| Compound | System | Method | Remark | Nuclear quadrupole coupling constant C_Q of ⁶⁷Zn [MHz] | Electric-field-gradient (EFG) asymmetry η |
|---|---|---|---|---|---|
| non-crystalline InGaZnO4 formed by cooling at 3 kelvin per picosecond | Zn atom (bonded to 4 O; 2.37 Å from the defect) at interstitial H (charge +1; as a hydroxyl; nearest metals Zn at 2.4 Å, Zn at 2.4 Å, In at 2.6 Å, Zn at 2.7 Å and In at 2.9 Å) | r²SCAN | such values missed their lab check; a learned potential made the glass | -12.6 | 0.36 |